Calculated properties

(010)-oriented AgBiSr surface [Pnma, orthorhombic], 9.9 Å film; HSE; ionization potential 3.5 eV